Simulation summary

Calculations on Ti6NiZn (Pm-3, cubic) with DFT-PBE yield a volume of 15.6 Å³ per atom.

With SevenNet-l3i5 (machine-learned potential), we obtain for SnSiO4 (P-3m1, trigonal) a volume of 22.3 Å³ per atom.